Simulation summary

[DFT-PBE] Li2ZrTeO6 (space group R3), neutral tellurium antisite on the lithium site (Te_Li) (site 2 of 2), 40-atom cell, μi = μi(pure element): energy of formation = 7.60 eV